Simulation summary

Task: estimate the r2SCAN ΔSCF on r2SCAN+rVV10 geometries result for an F atom (in F5W; bonded to W) of the adsorbed product of the step O-H* + WF6 → O-WF5* + HF on amorphous Al2O3 with 7.2 OH groups/nm² (surface coverage 0.90 nm⁻²) (remark: not checked against measurements; one small patch, and a learned potential made the glass; the surface is metastable, as it has a lower form; the product may have lower forms).
Answer: initial-state term of ΔE_B(F 1s) relative to F attached to W in WF6 gas -2.09 eV

Q: What does r2SCAN ΔSCF on r2SCAN+rVV10 geometries give for an F atom (in F5W; bonded to W; F-W 1.89 Å) of the adsorbed product of the step WF6 → WF5* + F* on bare Rh(111) (coverage 1.01 per nm²) (remark: not checked against measurements; the product may have lower forms)?
A: The F 1s BE shift, initial-state part (adsorbate-free surface WF added, reference: F bonded to W in gas-phase WF6) is -2.33 eV.